First-principles data

| crystal | case | functional | remark | TS energy shift, covered minus clean surface, gas-referenced [eV] |
|---|---|---|---|---|
| reaction Ru(Me-amd)2(CO)2* → Ru(CH3NC(CH3)NCH2)(Me-amd)(CO)2* + H* on Ru(10-15) precovered with 1.8 Me-amd per nm² | 1.69 nm² cell, Me-amd: N,N'-dimethylacetamidinate | rev-vdW-DF2 | this method missed its lab check on clean surfaces' barriers; it binds differently on the clean surface | 1.62 |